Calculated properties

SCAN+rVV10 predicts that ZrIrAl in P63/mmc has a volume of 17.0 Å³/atom. r²SCAN predicts that zinc-blende InSb in F-43m (at 2 GPa) has a mean lattice thermal conductivity at 300 K of 17.11 W/(m K) and a mean lattice thermal conductivity at 300 K with a single isotope of each element of 17.26 W/(m K). Measurements on InSb (F-43m) at ambient pressure find a thermal conductivity of 16 W/(m K) (300 K, lattice part).